Computed values

Calculations on Zn on Al's site near the interface of amorphous Al2O3 on amorphous InGaZn4O7 (0.4 Å into the amorphous InGaZn4O7 from interface 1, at a site bonded to 5 O) with HISS (remark: one site in one model; shallow levels aren't counted) yield a stable charge state q at E_F = E_V (amorphous InGaZn₄O₇) of 0.00 e and a defect charge state with the Fermi level at the conduction band edge of amorphous InGaZn₄O₇ of -1 e.
With HISS, we obtain for an O vacancy with added N near the interface of amorphous HfO2 on amorphous InGaZn4O7 (1.8 Å into the amorphous InGaZn4O7 from interface 1) (remark: one site in one model; shallow levels aren't counted; includes a wider rearrangement of the stack; its depth differs with its charge) a stable charge state q at E_F = E_V (amorphous InGaZn₄O₇) of 4 e and a defect charge state with the Fermi level at the conduction band edge of amorphous InGaZn₄O₇ of -1 e.